DFT results

compound & space group & system & functional & remark & result \\
\hline
BaP$_{3}$ & C2/m & C$_{P}$ center, lattice site 4i, frac. coords [0.41, 0, 0.02] & r2SCAN+rVV10 with HSE06 band edges & - & transition level above valence band (+1/0) 0.27 eV; transition level below conduction band (+1/0) 0.90 eV; transition level above valence band (0/-1) 0.81 eV; transition level below conduction band (0/-1) 0.36 eV \\
Al$_{3}$GaN$_{4}$ & Pm & Fe$_{Ga}$ center & HSE06 & - & transition level above valence band (+1/0) 0.41 eV; transition level below conduction band (+1/0) 4.52 eV; transition level above valence band (0/-1) 3.26 eV; transition level below conduction band (0/-1) 1.67 eV \\
AlTaO4 & I41md & O vacancy, site 8b at 0 0.2 0.25 & r2SCAN with HSE06 band edges & further charges may be stable & transition level above valence band (+2/+1) 3.36 eV; transition level below conduction band (+2/+1) 0.91 eV; transition level above valence band (+1/0) 3.94 eV; transition level below conduction band (+1/0) 0.33 eV \\
LaAg3P2S8 & C2/c & La vacancy & r2SCAN with HSE06 band edges & - & transition level above valence band (-1/-2) 1.43 eV; transition level below conduction band (-1/-2) 1.61 eV; transition level above valence band (-2/-3) 1.58 eV; transition level below conduction band (-2/-3) 1.46 eV \\
Hf3SiO8 & I-42m & interstitial Si & HSE06 & further charges may be stable & transition level above valence band (-2/-3) 6.17 eV; transition level below conduction band (-2/-3) 0.15 eV \\
orthorhombic lanthanum scandium oxide & - & H$_{i}$ center & DD-RSH-CAM & - & transition level above valence band (+1/-1) 4.86 eV; transition level below conduction band (+1/-1) 2.36 eV \\
orthorhombic-II hafnium(IV) oxide & - & N$_{O}$ center, 4c (0.48, 0.25, 0.84) & r2SCAN with HSE06 band edges & further charges may be stable & transition level above valence band (+3/+2) 1.36 eV; transition level below conduction band (+3/+2) 3.62 eV; transition level above valence band (+2/+1) 1.38 eV; transition level below conduction band (+2/+1) 3.60 eV; transition level above valence band (+1/0) 1.52 eV; transition level below conduction band (+1/0) 3.46 eV \\
CuMg2GaSe4 & I-42m & N on Se's site & DD-RSH-CAM & further charges may be stable & transition level above valence band (0/-1) 1.74 eV; transition level below conduction band (0/-1) 1.30 eV \\